First-principles data

| crystal | space group | system | theory | electron band mass [m_0] |
|---|---|---|---|---|
| monoclinic Bi5SbSe2Te7 | #8 | - | HISS | 0.12 |
| monoclinic Cd2Hg2ZnSe5 | #8 | - | r²SCAN | 0.04 |
| orthorhombic HfSn2SiO8 | #71 | - | GGA-PBEsol | 0.30 |
| CdHg2C3N6 | C2/m | - | GGA-PBEsol | 0.63 |
| rhombohedral CrS2 | #160 | atomically thin sheet, 1L | LAK | 0.86 |
| tetragonal Cs2TeI4 | #139 | - | r²SCAN | 0.59 |
| Al2Ge2O7 | P21/c | - | r²SCAN | 0.39 |
| hexagonal MoTe2 | #187 | atomically thin sheet, 1L | HSE | 0.45 |
| tetragonal Ga4SiGeSe2 | #82 | - | GGA-PBEsol | 0.04 |
| AsP5 | Cm | sheet, 3 layers | LDA | 0.18 |
| orthorhombic Cs2Na4CuAgO4 | #65 | - | PBEsol+U | 0.50 |
| hexagonal RbZnP | #194 | - | HSE | 0.19 |